{"compound": "SiBrI3(ads) on Si-terminated TiSi2(111), C54 phase", "method": "rev-vdW-DF2", "change in zero-point energy upon adsorption [eV]": 0.01, "total net Bader charge summed over the adsorbate atoms [e]": -0.10, "ΔΦ (after minus before adsorption) at one adsorbate per 1.36 nm² [eV]": -0.15, "maximum harmonic vibrational wavenumber of the adsorbate [1/cm]": 429}